Calculated properties

We ran DFT (r2SCAN) on SbAsTe3 in P2_1/m, #11 and found that its V/N is 32.8 A^3/atom.